Simulation summary

crystal, space group, system, functional, remark, result
reaction Hf(N(CH3)2)2(NH3)* → Hf(N(CH3)2)(NH3)* + N(CH3)2* on Hf/N-terminated HfN(100), -, -, r2SCAN+rVV10//rev-vdW-DF2, this method puts whole depositions too far uphill; the program warned about an electronic state, ΔE_rxn (species adsorbed separately) 1.18 eV
gaseous Si(iPr)Cl2, -, name: dichloro(isopropyl)silicon, ωB97M-V//ωB97X-D3(BJ), -, adiabatic electron affinity EA_ad 2.34 eV
bare Ru(0001), -, "ordered monolayer of the thiol C7H8S (R-SH → RS* + ½ H2, R = benzyl), 3.17 molecules per nm², 1 per cell", rev-vdW-DF2, -, mean number of surface anchoring bonds 3 per molecule; mean molecule–substrate sulfur–ruthenium bond distance 2.32 Å
a-InGaZnO (In:Ga:Zn = 2:1:1) with one O atom replaced by N, -, "at an O site originally bonded to Ga at 1.84 Å, Zn at 1.86 Å, In at 2.14 Å, Fermi level at the conduction band minimum, against ½N2 and ½O2", HSE06 (relaxed in HSE06), "a learned potential made the glass; not checked against measurements, and a related check on crystals missed; one site in one model", formation energy in charge state 0 4.60 eV; formation energy in charge state -1 3.66 eV
gaseous Cu(acac)(C2H4), -, name: (acetylacetonato)(ethylene)copper, ωB97M-V//ωB97X-D3(BJ), -, C 2p contribution to the orbital from which the electron is removed in vertical ionisation 56 %; O 2p contribution to the orbital from which the electron is removed in vertical ionisation 36 %; RMS radius of the vertically ionized orbital 1.8 Å
a shorted capacitor of wurtzite Al0.67Sc0.33N (0001) on Ti-ended TiN(111) and under Ru(0001), -, "8 cation planes thick, ordered alloy with zigzag chains of the rarer cation, rock-salt TiN and hcp Ru strained to fit the film, abrupt single-domain model, polarized away from the top interface", HSE06 band edges on the r2SCAN+rVV10 line-up, this method missed its lab check; the bottom electrode is strained by up to 5.6%, electron injection barrier at the electrode from which the polarization points away 1.97 eV; electron Schottky barrier height with polarization pointing toward the interface 2.07 eV; Schottky barrier for holes ΦBp (P away from the contact) 2.27 eV; hole barrier height for polarization directed toward the interface 2.17 eV
monoclinic zirconium dioxide, P21/c, Zr-site Sn (Sn_Zr), DD-RSH-CAM, -, E(0/2-) - E_VBM 5.06 eV; E_CBM - E(0/2-) 1.23 eV
low-density a-InGaZnO4 (ρ = 5.24 g/cm³), -, "24 In atoms, defect-free, quenched sample 6", r2SCAN, not checked against measurements; a learned potential made the glass, mean initial-state In 1s BE shift of the 16 atoms with 5 O nearest neighbors (vs. the overall In mean) 0.06 eV; mean initial-state In 1s BE shift of the 8 atoms with 6 O nearest neighbors (vs. the overall In mean) -0.13 eV
amorphous In-Ga-Zn-O (In:Ga:Zn = 1:1:2), -, "Ga atom (bonded to 5 O at 1.87 to 2.15 Å), defect-free, quenched sample 4", LAK on r2SCAN geometries, such values missed their lab check; a learned potential made the glass, C_Q(⁷¹Ga) -12.4 MHz
hydrogenated amorphous silicon carbonitride (SiCN:H) with 39% H (modelled as Si36N22C28H54), -, "reaction Si-N + HBr → Si-Br + H-N of one molecule with one Si-N bond, at one 1.76 Å bond picked for a low transition state, with the attacked Si bonded to 1 H, 1 N and 2 C, and the leaving N to 3 Si at angles of 112° and 128° to the bond", rev-vdW-DF2 on r2SCAN+rVV10 geometries, not checked against measurements; the glass is a bond-switching model; the molecule is no longer intact at the start, pre-reaction complex (PRC) formation energy from the free gas molecule and the empty glass host -0.56 eV
thermal ALD of WSi2 on Si-terminated tetragonal WSi2(112) using WOCl4 and then SiH2I2, -, "doses: 10 Pa for 2 s then 100 Pa for 10 s, with 5 s purges", a mean-field microkinetic model on rev-vdW-DF2 (worse than guessing on published processes), "this model missed its lab check; some by-products' volatility is assumed; saturation is unsure, as dense layers rebuild the surface; no growth of WSi2, with solid SiO2 favoured; that may be false, as this functional puts deposition too far uphill", net growth per cycle (GPC) of Si at 100 °C 0.00 atoms/nm²; net growth per cycle (GPC) of W at 100 °C 0.00 atoms/nm²; net growth per cycle (GPC) of Si at 400 °C 0.00 atoms/nm²; net growth per cycle (GPC) of W at 400 °C 0.00 atoms/nm²
process Mo(NH3)F(a) → Mo(NH2)(HF)(a) on a β-Mo2N(001) slab terminated by Mo/N, -, -, rev-vdW-DF2, "this method missed its lab check; probably too high; no saddle, and the path may rise further", energy of the highest point on the proposed path relative to the adsorbed reactant 1.79 eV
zinc-blende GaAs, F-43m, interstitial W, DD-RSH-CAM, "a lower state may be missing; spin-orbit coupling matters here, and is left out; less sure for a partly filled d or f shell; this method missed its lab check", E(2+/+) - E_VBM 0.49 eV; E_CBM - E(2+/+) 1.08 eV; E(+/0) - E_VBM 0.91 eV; donor ionization energy (+/0) 0.66 eV
BeTe, F-43m, "slip by 1/6[11-2] on (111), in the glide set", LDA on r2SCAN geometries, not checked against measurements, "γus (normal relaxation only) 962 mJ/m²; γ-surface energy at the full slip vector, atoms relaxed only perpendicular to the slip plane 17.0 mJ/m²"
gaseous NH3, -, name: ammonia, CCSD(T)//ωB97X-D3(BJ), -, IP_vert 10.89 eV; adiabatic ionization energy 10.14 eV
otherwise clean GaN(10-10) under +3.0% in-plane strain, -, "reaction H* + H* → H2(g) (recombinative desorption) at two bonded surface atoms (Ga-H and N-H), 1.40 nm² cell", r2SCAN+rVV10, this method missed its lab check on barriers, forward activation energy 2.39 eV; reverse barrier height with respect to the products in their adsorbed state 0.65 eV
pristine Cu(111), -, "benzotriazole adsorbed, 0.88 nm² cell, gas at 10 Pa", transition-state theory on rev-vdW-DF2//r2SCAN+rVV10, this method missed its lab check on desorption, "common logarithm of the fraction of sites occupied by the intact molecule at equilibrium at 250 °C, disregarding reactions -6.4"
α-cristobalite SiO2(101) surface with 4.9 single silanol groups per nm², -, "C atom (in C5H9N2, which has no bond to the surface; bonded to 3 H and N; one of 2 alike) of reacted 1,3-dimethylimidazol-2-ylidene (turned into C5H9N2 (with H from the slab, with no bond to the surface)), coverage 0.61 per nm²", PBEsol ΔSCF on r2SCAN+rVV10 geometries, not checked against measurements; other products may be lower, core-level C 1s binding-energy shift (relative to C bonded to 3 H and N in gaseous IMe) 0.62 eV
m-phase Hf0.5Zr0.5O2 (P21/c) with a titanium content of 6.25% of all cations, -, "clamped to the polar phase's (001) plane at +3% biaxial strain, in its own lowest orientation, one quasi-random Hf15Zr15Ti2O64 cell", r2SCAN+rVV10, -, average effective coordination number of O 3.4; average bond length of O 2.129 Å
"Si0.5Ge0.5(100)-(2×1), with one H on each dimer atom", -, "etch step (*Ge)2(*SiH)GeF + HF(g) + H2O(g) → (*Ge)2GeF2 + *SiH2 + H2O(g) (HF breaking the Ge-Si dimer bond, with H2O as the proton's relay), 1.22 nm² cell", transition-state theory on HSE06-D3(BJ)//r2SCAN+rVV10, r2SCAN+rVV10 missed its lab check on barriers; one random arrangement of the alloy, "base-10 logarithm of the forward rate constant in s⁻¹ at 25 °C, with the adsorbed state as the initial state -13.1; base-10 logarithm of the forward rate constant in s⁻¹ at 250 °C, with the adsorbed state as the initial state -2.5; base-10 logarithm of the forward rate constant in s⁻¹ at 600 °C, with the adsorbed state as the initial state 3.2"
substitution of Cl⁻ for H2O in [SnCl(H2O)3]⁺ to form [SnCl2(H2O)2] in aqueous solution, -, -, ωB97M-V/SMD//B3LYP-D4 with no outer waters, this method missed its lab check; the method's mean absolute error on like measurements is 8.1 log units, log₁₀ K_bind (25 °C) 9.6; ΔG° of reaction at 25 °C -54.6 kJ mol⁻¹
bare α-Al2O3(0001), -, "reaction AlMe3 → AlMe2* + Me* (dissociative adsorption), 1.37 nm² cell", r2SCAN+rVV10, the path is probably at a poor site, zero-point correction to the reaction energy (from the separated reactants to the product) 0.07 eV
"clean Si(001)-2x1, Ge top layer", -, "reaction Sb (adatom) + Ge (top layer) → Sb (top layer) + Ge (adatom) (incorporation of an adatom), 2.36 nm² cell", HSE06-D3(BJ)//r2SCAN+rVV10, not checked against measurements, reaction energy for incorporation (negative = exothermic) -0.32 eV
anatase TiO2 with 1 Ge for Ti in 8 formula units, -, "stress-free, space group P-42m", r2SCAN+rVV10, not checked against measurements, average Ti bond length 1.944 Å; effective CN of Ti atoms 6; average Ge bond length 1.894 Å; effective CN of Ge atoms 6
an isolated pair of neutral Cl and Pt atoms, -, "lowest electronic state found, relative to the separate atoms", scalar-relativistic r2SCAN, "not checked against measurements; lacks spin-orbit coupling, which matters here", interaction energy ΔE_int at 1 Å 132.6 eV; interaction energy ΔE_int at 1.1 Å 81.33 eV; interaction energy ΔE_int at 1.2 Å 49.78 eV; interaction energy ΔE_int at 1.3 Å 29.84 eV; interaction energy ΔE_int at 1.4 Å 17.02 eV; interaction energy ΔE_int at 1.5 Å 8.744 eV
gaseous WO(OMe)2, -, name: dimethoxooxotungsten, ωB97M-V//ωB97X-D3(BJ), -, energy of the optimised cation relative to the vertically ionised molecule -0.17 eV
the aqueous oxidation of the Si-H bond of Si(OSiH3)(SiH3)(OH)-H (a cluster model of silicon with oxygen) by peracetic acid, -, "3 further explicit waters, etchant at 1 mol/L, multistep oxidation", LC-ωPBE-D3(BJ)/SMD//B3LYP-D4, this method missed its lab check, "ΔG of the reactant complex vs. separated reactants (25 °C) 17.2 kJ mol⁻¹; free energy of TS1 with respect to the isolated reactants at 25 °C (Si–O formation with 2 H transfers) 62.0 kJ mol⁻¹; ΔG of the adduct intermediate with respect to the separate reactants at 25 °C 67.9 kJ mol⁻¹; relative Gibbs energy of TS2 at 25 °C (forming H-O, breaking Si-H and O-O, transferring H, separated reactants = 0) 110.6 kJ mol⁻¹; ΔGPC relative to isolated reactants (T = 25 °C) -442.1 kJ mol⁻¹"
bare Al0.5Ga0.5N(10-10), -, "reaction NH3(g) → NH2* + H* (dissociative adsorption; NH2 goes to the Ga atom and H to the N atom) at two bonded surface atoms (bare Ga and bare N), 1.27 nm² cell", RPBE//r2SCAN+rVV10, not checked against measurements; one random arrangement of the alloy, "reaction energy with the separated reactants as the zero of energy, to the product -1.49 eV"
OH-terminated a-WO3 (4.1 OH/nm²) as a model for tungsten native oxide, -, "reaction O-H* + Hf(MeCp)2Me(OMe) → O-Hf(MeCp)2Me* + MeOH (Hf(MeCp)2Me(OMe) = methoxo(methyl)bis(methylcyclopentadienyl)hafnium), 1.46 nm² cell", r2SCAN+rVV10, not checked against measurements; one patch of a glass that a learned potential made, "reaction energy with the products still adsorbed, referenced to the separated reactants -1.46 eV; ΔE_rxn (separated reactants → separated products) -0.83 eV; desorption energy E_des of the gas-phase product 0.63 eV"
vapor-phase TiF2(OH) splitting into neutral TiF2 and OH fragments, -, -, PBE0-D3(BJ)//ωB97X-D3(BJ), not checked against measurements, energy required to break the bond at T = 0 K 5.05 eV
"w-Al0.67Sc0.33N(0001) capacitor (Pt(111) electrodes, shorted, V = 0)", -, "8 cation planes thick, ordered alloy with zigzag chains of the rarer cation, fcc Pt strained to fit the film, abrupt single-domain model, with Al in place of all the outermost cations at its top interface", r2SCAN+rVV10, "not checked against measurements; such voltages were far off in lab checks, mostly with the wrong sign", "V_built-in (top-electrode minus bottom-electrode electron barrier, zero electric displacement) -0.02 V"
aluminum nitride, -, "Al-site Li (Li_Al), in its lowest form at each charge", HSE06, not checked against measurements, "change in defect formation energy at -1.5% volumetric strain under hydrostatic deformation, charge state -1, Fermi level at the VBM 67 meV; change in defect formation energy at +1.5% volumetric strain under hydrostatic deformation, charge state -1, Fermi level at the VBM -76 meV; formation enthalpy change of the defect in charge state -1 with -2% equibiaxial strain in the (001) plane, Fermi energy at the valence-band edge 416 meV; formation enthalpy change of the defect in charge state -1 with +2% equibiaxial strain in the (001) plane, Fermi energy at the valence-band edge -472 meV; change in defect formation energy at -1% strain under uniaxial stress along [100] for charge state -1, most favorable orientation, Fermi level at the VBM 81 meV; change in defect formation energy at +1% strain under uniaxial stress along [100] for charge state -1, most favorable orientation, Fermi level at the VBM -85 meV"